Computed values

monoclinic (P21/c) HfO2 with Ca on 6.25% of the cation sites and compensating vacancies on 3.12% of the O sites, clamped to the polar phase's (001) plane at +2% biaxial strain, in its own lowest orientation, one quasi-random Hf30Ca2O62 cell | r2SCAN+rVV10 | ECN(Ca): 5.8 | mean bond length at Ca sites: 2.260 Å | ECN(Hf): 6.5 | mean bond length at Hf sites: 2.119 Å | ECN(O): 3.4 | mean bond length at O sites: 2.126 Å
Ca-doped tetragonal (P42/nmc) ZrO$_2$ with Ca on 3.12% of cation sites and compensating vacancies on 1.56% of O sites, +1% biaxial strain relative to the polar phase's (001) plane, lowest-energy orientation for this phase, one Zr$_{31}$CaO$_{63}$ SQS cell | r2SCAN+rVV10 | ECN(Ca): 6.5 | mean bond length at Ca sites: 2.338 Å | ECN(Zr): 6.2 | mean bond length at Zr sites: 2.143 Å | ECN(O): 3.1 | mean bond length at O sites: 2.147 Å